At the r²SCAN+U level, Sr4TiMo3O12 in #10 shows a mean atoms-in-molecules (AIM) basin volume for Sr of 15.9 Å³, a mean atoms-in-molecules (AIM) basin volume for Ti of 6.7 Å³, a mean atoms-in-molecules (AIM) basin volume for Mo of 10.1 Å³ and a mean atoms-in-molecules (AIM) basin volume for O of 12.6 Å³.
According to r2SCAN, CsTl(SO4)2 in #147 has a Cs 5p PDOS per atom integrated over occupied states of 6.0, a Cs 5p-band center vs. VBM (occupied states) of -5.28 eV, a Tl 6s PDOS per atom integrated over occupied states of 0.7, a Tl 6s-band center vs. VBM (occupied states) of -6.48 eV, a Tl 6p PDOS per atom integrated over occupied states of 0.7 and a Tl 6p-band center vs. VBM (occupied states) of -5.47 eV.
At the r2SCAN level, KNaPbF6 in #163 shows a F 2p PDOS per atom integrated over occupied states of 5.6 and a F 2p-band center vs. VBM (occupied states) of -0.68 eV.
According to r²SCAN+rVV10, Y6TiBi2 in #189 has an atomic volume of 29 Å³/atom.
At the r²SCAN shifted to the HSE06 gap level, KNaGeF6 in Pnma shows a direct absorption onset at α = 1 μm⁻¹ of 9.20 eV, a calculated energy difference ΔE (absorption onset minus band gap) of 0.58 eV, a direct absorption onset at α = 10 μm⁻¹ of 9.48 eV, an α_direct at λ = 589 nm of 0.00 per μm and an ideal PCE at 0.5 μm absorber thickness (direct transitions only) of 0.0 %.
At the r²SCAN+rVV10 level, Ni2SbSe3 in #166 shows an unscreened Drude plasma frequency ħω_p of 4.15 eV, a minimum unscreened plasma energy over polarizations of 3.38 eV, a lowest plasmon frequency of 19.73 eV, a plasmonic quality factor −ε1/ε2 at 633 nm of 0.41, an αs (opaque sample) of 37 % and a VLT (10 nm film) of 26 %.
According to r2SCAN, KHgBC3N3Cl in #14 has an average K Bader charge of 0.90 e, an average Hg Bader charge of 0.44 e, an average B Bader charge of 1.76 e, an average C Bader charge of 0.53 e, an average N Bader charge of -1.37 e and an average Cl Bader charge of -0.58 e.
According to r²SCAN+rVV10, C10H15N3OS in #2 has an effective mass of holes at 3° to the c-axis of 2.8 mₑ and a valence-band hole effective mass at an angle of 5° to the reciprocal axis a* of 8.3 mₑ.
At the r2SCAN level, NaMg4V3O12 in #122 shows an electron effective mass for density of states calculations of 15 mₑ, an effective density of states for electrons at T = 300 K of 1.5e+21 per cm³, a ΔE to next CB of 0.00 eV, an effective mass of a hole (m*h) of 10 mₑ, a density of states effective mass of holes of 12 mₑ and an effective valence band density of states (300 K) of 1.1e+21 per cm³.
At the r2SCAN level, delafossite EuCuO2 shows an elastic tensor component C11 of 155 GPa, an elastic tensor component C12 of 63.0 GPa, an elastic tensor component C13 of 78.0 GPa, an elastic tensor component C33 of 235 GPa, an elastic tensor component C44 of 10.4 GPa and an elastic tensor component C14 of 0.4 GPa.
According to r²SCAN+U, SrCu2(BO3)2 in I4/mcm has a ΔEf of -2.2 eV atom⁻¹.
At the r2SCAN level, Ca3Zn2Sn in #65 (remark: metallic, and in good metals electrons carry most of the heat) shows a K/G of 1.98, a longitudinal wave velocity of 4.00 km/s, a transverse elastic wave velocity vt of 2.20 km/s, an average speed of sound of 2.45 km/s, a Debye characteristic temperature of 247 K and a minimum lattice thermal conductivity of 0.54 W/(m·K).
At the r²SCAN+rVV10 level, Y4Sb3Te in #221 shows an ε′(633 nm) of 8.6 and an imaginary part of the dielectric function at 633 nm of 7.7.
According to r2SCAN, ordered YPd2Ga0.5Al1.5 in #115 has an Y 4d projected DOS at the Fermi level (states/eV per Y atom) of 1.00, a Pd 4d projected DOS at the Fermi level (states/eV per Pd atom) of 0.26, a Ga 4s projected DOS at the Fermi level (states/eV per Ga atom) of 0.034, a Ga 4p projected DOS at the Fermi level (states/eV per Ga atom) of 0.55 and an Al 3p projected DOS at the Fermi level (states/eV per Al atom) of 0.58.
At the r2SCAN level, MgAl2O4 in Cmcm shows an electron effective mass along the a axis of 0.36 mₑ, an electron effective mass along the b axis of 0.40 mₑ and an electron effective mass along c of 0.41 mₑ.
According to r2SCAN, Ca4PbSn in #123 has an effective mass of holes in the a–b plane of 2.3 mₑ and a c-axis hole effective mass of 5.7 mₑ.
According to r²SCAN shifted to the HSE06 gap, Cs2Rb3ReO6 in #12 has a direct absorption onset at α = 1 μm⁻¹ of 3.97 eV, a calculated energy difference ΔE (absorption onset minus band gap) of 0.42 eV, a direct absorption onset at α = 10 μm⁻¹ of 4.20 eV, an α_direct at λ = 589 nm of 0.00 per μm and an ideal PCE at 0.5 μm absorber thickness (direct transitions only) of 0.1 %.
At the r2SCAN level, NiGe2 in C2/m shows a reflectivity for light of wavelength 450 nm of 56 %, a reflectivity for light of wavelength 550 nm of 59 %, a reflectivity for light of wavelength 633 nm of 63 % and a reflectivity for light of wavelength 650 nm of 63 %.
According to HSE06, Fe4Co3Rh in #123 has a calculated bandgap energy of 0.0 eV.
At the r2SCAN level, Sr2MgAu4Si3 in P-4m2 shows a small-sphere absorption in water over the 400–700 nm range of 20 μm²/μm³ and a small-sphere absorption in water over the 700–1350 nm range of 7.9 μm²/μm³.
According to r²SCAN shifted to the HSE06 gap, Rb2Na3H5 in C2/m has a RI (long-wavelength limit) of 1.64, an electronic contribution to the dielectric constant of 2.70, a n(589 nm) of 1.69, a long-wavelength Δn of 0.005, a birefringence (λ = 589 nm) of 0.007 and a V-number of 18.
At the r2SCAN level, Hf2InB2 in #65 shows an imaginary part of the interband dielectric function at 0.5 eV of 18, an imaginary part of the interband dielectric function at 0.75 eV of 20, an imaginary part of the interband dielectric function at 1 eV of 19, an imaginary part of the interband dielectric function at 1.25 eV of 19, an imaginary part of the interband dielectric function at 1.5 eV of 18 and an imaginary part of the interband dielectric function at 2 eV of 19.
According to r²SCAN+rVV10, RbLaCdCl6 in #163 has a conduction-band effective mass parallel to the ab plane of 1.2 mₑ and an electron effective mass along c of 5.5 mₑ.
At the r²SCAN+U+rVV10 level, Rb2KVI6 in #148 shows a fully spin-polarised energy range at the top of the valence band of 0.04 eV and an E_CBM(opposite spin) − E_CBM of 1.26 eV.
According to r2SCAN, La3Rh7B2 in #139 has a main component Vzz of the EFG tensor at B of -0.17 ×10²¹ V/m², a (Vxx − Vyy)/Vzz at the B site of 0.00, a magnitude of e²qQ/h at the B site of 0.172 MHz and a maximum boron nuclear quadrupole resonance (NQR) frequency of 0.086 MHz.
At the r2SCAN level, BaMgIn2Ge in #44 shows an ε′(633 nm) of 4.7 and an imaginary part of the dielectric function at 633 nm of 21.
At the r2SCAN level, NiCu2Al6 in #71 shows an imaginary part of the interband dielectric function at 3 eV of 28 and an imaginary part of the interband dielectric function at 5 eV of 5.5.
According to r²SCAN+U, TiV7O12 in #1 has a mean atoms-in-molecules (AIM) basin volume for Ti of 7.0 Å³, a mean atoms-in-molecules (AIM) basin volume for V of 8.1 Å³ and a mean atoms-in-molecules (AIM) basin volume for O of 11.7 Å³.
According to r2SCAN, Er2Ni2In in #127 has a nearest-neighbour Ni–Ni distance of 2.46 angstrom, a NN Er–Ni separation of 2.78 angstrom and a NN Ni–In separation of 2.92 angstrom.
According to r2SCAN, Hf6CN5 in #12 has a small-sphere absorption in water over the 400–700 nm range of 60 μm²/μm³ and a small-sphere absorption in water over the 700–1350 nm range of 1.1 μm²/μm³.
According to r2SCAN, Sc5Ge3C in P63/mcm has an atomic volume of 18 Å³/atom.
At the r2SCAN level, Ba2PdPt4As3 in P-4m2 shows a Ba 5p PDOS per atom integrated over occupied states of 6.0, a Ba 5p-band center vs. EF (occupied states) of -13.06 eV, a Pd 4d PDOS per atom integrated over occupied states of 9.4, a Pd 4d-band center vs. EF (occupied states) of -2.37 eV, a Pt 5d PDOS per atom integrated over occupied states of 9.1 and a Pt 5d-band center vs. EF (occupied states) of -3.26 eV.